With r2SCAN+rVV10, we obtain for a neutral Mg vacancy in MgGe2I6 (P-1) (36-atom cell, from the pure elements) a defect formation energy of 4.2 eV.